Simulation summary

Crystal & Symmetry & Case & Functional & Remark & a$_{iso}$(¹¹B) [MHz] & Dipolar hyperfine coupling T of ¹¹B (A∥ = a$_{iso}$ + 2T) [MHz] & ¹¹B nuclear quadrupole coupling eQV_zz/h [MHz] & Local spin population from Voronoi analysis [electrons] \\
\hline
h-BN & P63/mmc & vacancy of N next to interstitial H, at the measured lattice, charge +1, spin 1/2, about Cs symmetry, nucleus: B with 3 N at 1.43 to 1.47 Å, 2.43 Å from the atom with the most spin, mean of 2 alike & DD-PBE0 on HSE06 geometries & this charge is never the stable one & 12.0 & 1.57 & 3.65 & 0.011 \\